Calculated properties

cubic Sc₂O₃ in Ia3̄, No. 206, zirconium-on-scandium substitution next to an aluminum-on-scandium substitution, charge -1, on the Sc site with 6 O at 2.12 Å and the Sc site with 6 O at 2.08 to 2.16 Å, atom: Zr with 6 O at 2.06 to 2.35 Å, part of the defect / PBEsol ΔSCF on r2SCAN geometries (remark: such values missed their lab check, which had only other elements) / Zr 3d BE shift referenced to the zirconium-on-scandium defect with charge +1: -1.70 eV
o-Hf₀.₅Zr₀.₅O₂(100)/a-SiO₂ heterostructure, Zr atom (bonded to 7 O at 2.10 to 2.27 Å; 2.8 Å from the defect's centre; 4.1 Å into the orthorhombic Hf0.5Zr0.5O2 from the interface) at interstitial H (charge +1; 3.9 Å into the orthorhombic Hf0.5Zr0.5O2 from the interface) in a stack / r2SCAN ΔSCF on HSE06 geometries (remark: atoms' shifts narrowly missed their lab check; one small model of the interface; the alloy is an ordered stand-in) / Zr 3d core-level shift vs. the average line in pristine orthorhombic Hf₀.₅Zr₀.₅O₂: 0.31 eV
TiN(001)/m-ZrO₂(010)/TiN(001) stack with 5.5 extra O atoms per nm², Zr atom (bonded to 6 O at 2.04 to 2.26 Å and 1 F at 2.21 Å; bonded to the added F; 3.4 Å into the monoclinic ZrO2(010) from the electrode's outer plane) at interstitial F (2.1 Å into the monoclinic ZrO2(010) from the electrode's outer plane) in a stack / LAK ΔSCF on r2SCAN geometries (remark: atoms' shifts narrowly missed their lab check; one small model of the interface; includes a wider rearrangement of the stack; without the defect, a final state screened by an electron from the metal, up to 1 eV under the poorly screened one; a final state screened by an electron from the metal, up to 1 eV under the poorly screened one) / Zr 3d core-level shift (CLS) referenced to the same atom in the defect-free cell: 0.29 eV
monoclinic ZrO₂ in P2₁/c, No. 14, oxygen vacancy next to a hafnium-on-zirconium substitution, charge 0, on the O site with 4 Zr at 2.15 to 2.27 Å, atom: Zr with 6 O at 2.05 to 2.26 Å, 2.2 Å from the defect / HSE06 ΔSCF on r2SCAN geometries (remark: such values missed their lab check, which had only other elements) / Zr 3d BE shift vs. pristine crystal: -1.09 eV
ZrSiO4 in I41/amd, N on O's site next to N on O's site, charge 0, atom: Zr with 2 N at 2.07 to 2.24 Å and 6 O at 2.10 to 2.41 Å, 2.1 Å from the defect / HSE06 ΔSCF on r2SCAN geometries (remark: such values missed their lab check, which had only other elements) / Zr 3d BE shift vs. pristine crystal: -1.14 eV
HfZrO₄ in Pc, No. 7, oxygen vacancy next to a strontium-on-hafnium substitution, polar orthorhombic phase, Hf and Zr in alternate (001) planes, charge 0, on the O site with 2 Hf at 2.04 to 2.13 Å and 1 Zr at 2.17 Å, atom: Zr with 6 O at 2.01 to 2.18 Å, 2.4 Å from the defect / HSE06 ΔSCF on r2SCAN geometries (remark: such values missed their lab check, which had only other elements) / Zr 3d BE shift vs. pristine crystal: 0.05 eV